DFT results

r²SCAN+rVV10 predicts that FeC6O2N6H8 (C2/m) has a Fe 3d PDOS per atom integrated over occupied states of 6.1, a centre of gravity of the occupied Fe 3d states with respect to the top of the valence band of -3.11 eV, a C 2p PDOS per atom integrated over occupied states of 2.2, a centre of gravity of the occupied C 2p states with respect to the top of the valence band of -6.61 eV, an O 2p PDOS per atom integrated over occupied states of 4.5 and a centre of gravity of the occupied O 2p states with respect to the top of the valence band of -6.29 eV. DFT-r2SCAN gives hcp Co (P6_3/mmc) a Co 3d PDOS per atom integrated over occupied states of 7.8 and a barycentre of the filled part of the Co 3d band referenced to the Fermi energy of -2.70 eV. DFT-r2SCAN gives rhodium indium tin boride (Rh6In2Sn3B2) (P-62m) a Sn 5s PDOS per atom integrated over occupied states of 1.3, a barycentre of the filled part of the Sn 5s band referenced to the Fermi energy of -7.82 eV, a Sn 5p PDOS per atom integrated over occupied states of 2.4, a barycentre of the filled part of the Sn 5p band referenced to the Fermi energy of -3.95 eV, a B 2p PDOS per atom integrated over occupied states of 2.3 and a barycentre of the filled part of the B 2p band referenced to the Fermi energy of -4.57 eV. DFT-r2SCAN gives zirconium gallium phosphide (Zr3GaP) (Cmcm) a Zr 4d PDOS per atom integrated over occupied states of 3.1, a barycentre of the filled part of the Zr 4d band referenced to the Fermi energy of -1.91 eV, a Ga 4s PDOS per atom integrated over occupied states of 1.2, a barycentre of the filled part of the Ga 4s band referenced to the Fermi energy of -6.39 eV, a Ga 4p PDOS per atom integrated over occupied states of 2.5 and a barycentre of the filled part of the Ga 4p band referenced to the Fermi energy of -1.83 eV. r²SCAN+U gives Mn3Fe2Cr(PO4)6 (P1) a Mn 3d PDOS per atom integrated over occupied states of 4.8, a centre of gravity of the occupied Mn 3d states with respect to the top of the valence band of -4.47 eV, a Fe 3d PDOS per atom integrated over occupied states of 5.9, a centre of gravity of the occupied Fe 3d states with respect to the top of the valence band of -5.27 eV, a Cr 3d PDOS per atom integrated over occupied states of 4.0 and a centre of gravity of the occupied Cr 3d states with respect to the top of the valence band of -2.71 eV. DFT-r2SCAN predicts that the Ca-Ni-Cu compound CaNiCu2 (R-3m) has a Ni 3d PDOS per atom integrated over occupied states of 9.0, a barycentre of the filled part of the Ni 3d band referenced to the Fermi energy of -1.43 eV, a Cu 3d PDOS per atom integrated over occupied states of 9.8 and a barycentre of the filled part of the Cu 3d band referenced to the Fermi energy of -3.20 eV. r²SCAN+U gives MnPO4 (C2/c) a Mn 3d PDOS per atom integrated over occupied states of 4.9, a centre of gravity of the occupied Mn 3d states with respect to the top of the valence band of -3.20 eV, a P 3p PDOS per atom integrated over occupied states of 1.0, a centre of gravity of the occupied P 3p states with respect to the top of the valence band of -5.39 eV, an O 2p PDOS per atom integrated over occupied states of 5.0 and a centre of gravity of the occupied O 2p states with respect to the top of the valence band of -3.12 eV. DFT-r2SCAN predicts that radium iridium oxide (Ra3IrO6) (C2/m) has an Ir 5d PDOS per atom integrated over occupied states of 6.0, a centre of gravity of the occupied Ir 5d states with respect to the top of the valence band of -4.80 eV, an O 2p PDOS per atom integrated over occupied states of 5.1 and a centre of gravity of the occupied O 2p states with respect to the top of the valence band of -2.41 eV. DFT-r2SCAN predicts that Sc3CNS (P-3m1) has a Sc 3d PDOS per atom integrated over occupied states of 1.6, a barycentre of the filled part of the Sc 3d band referenced to the Fermi energy of -2.68 eV, a C 2p PDOS per atom integrated over occupied states of 3.4, a barycentre of the filled part of the C 2p band referenced to the Fermi energy of -1.18 eV, a N 2p PDOS per atom integrated over occupied states of 4.3 and a barycentre of the filled part of the N 2p band referenced to the Fermi energy of -3.82 eV. DFT-r2SCAN gives Ce2S3F (Ibam) a F 2p PDOS per atom integrated over occupied states of 5.5 and a barycentre of the filled part of the F 2p band referenced to the Fermi energy of -5.19 eV. DFT-r2SCAN gives Ba3Sr5Cu6Co2O24 (Cm) an O 2p PDOS per atom integrated over occupied states of 5.0 and a barycentre of the filled part of the O 2p band referenced to the Fermi energy of -2.29 eV. DFT-r2SCAN gives Ba2Pd6BSb (R-3m) a Sb 5s PDOS per atom integrated over occupied states of 1.6, a barycentre of the filled part of the Sb 5s band referenced to the Fermi energy of -9.89 eV, a Sb 5p PDOS per atom integrated over occupied states of 4.0 and a barycentre of the filled part of the Sb 5p band referenced to the Fermi energy of -3.07 eV.